DFT results

[r2SCAN ΔSCF on r2SCAN+rVV10 geometries] clean Ru(0001) surface, Br atom (bonded to H, and to Ru of the surface) of intact adsorbed HBr, adsorbate coverage of 0.99 per nm² (remark: at best metastable, as a reacted form is lower): Br 3d5/2 XPS peak position on a Fermi-referenced binding-energy scale calibrated with one measured line = 70.64 eV
[ωB97M-V//ωB97X-D3(BJ)] gas-phase dissociation MgCl(OSiMe3)⁻ → MgCl⁻ + OSiMe3 (remark: not checked against measurements): reaction energy for dissociation at 0 K = 4.10 eV
[B2GP-PLYP-D3(BJ)//ωB97X-D3(BJ)] the gas-phase dissociative ionization e⁻ + Ta(NMe2)3 → Ta(NMe2)2 + NMe2⁺ + 2 e⁻ (remark: not checked against measurements; a ground state's spin is unsure; the ion is taken intact, though it has a lower isomer): thermochemical threshold Eth(0 K) = 12.67 eV
[r2SCAN+rVV10] otherwise H-covered Si(110), reaction GeH3C4H9(g) → GeH2C4H9* + H* (dissociative adsorption) at two bonded surface atoms (bare Si and bare Si), 1.25 nm² cell (remark: not checked against measurements; other bonds change too; the product isn't quite the equation's): reaction energy from separated reactants to product = -1.25 eV
[ωB97M-V/SMD//B3LYP-D4 with 12 explicit outer waters] aqueous-phase ligand substitution [Pb(H2O)6]²⁺ + F⁻ → [PbF(H2O)3]⁺ + 3 H2O (remark: this method missed its lab check; the method's mean absolute error on like measurements is 1.8 log units): log K for binding at 25 °C = 1.5, standard-state reaction Gibbs free energy (25 °C) = -8.7 kJ mol⁻¹
[r2SCAN meta-GGA] amorphous multicomponent oxide with In, Ga and Zn cations in a mole ratio of 4:1:1, Ga atom (bonded to 6 O; 2.44 Å from the defect) at interstitial H (charge +1; as a hydroxyl; nearest metals Ga at 2.4 Å, In at 2.6 Å, In at 2.6 Å, In at 2.9 Å and Ga at 3.2 Å) (remark: such values missed their lab check; a learned potential made the glass): C_Q (e²qQ/h) of ⁷¹Ga = 5.2 MHz, asymmetry parameter η of the electric field gradient tensor = 0.29
[HSE06 ΔSCF on r2SCAN+rVV10 geometries] amorphous InGaZnO4 with 6.9 OH per nm², Si atom (bonded to H and 3 Cl, and to O of the surface) of intact adsorbed SiHCl3, coverage 0.86 per nm² (remark: not checked against measurements; one small patch, and a learned potential made the glass; the surface is metastable, as it has a lower form; at best metastable, as a reacted form is lower; a bond of the surface opens): Si 2p3/2 binding energy shift vs. gaseous SiHCl3 (reference Si bonded to H and 3 Cl) = -2.17 eV
[rev-vdW-DF2//ωB97M-V] gas-phase reaction BH3 → BH + H2 (remark: the same calculation in ωB97M-V missed its lab check on main-group barriers; the saddle lies below the separated products): single-step activation enthalpy at 298 K = 345.2 kJ mol⁻¹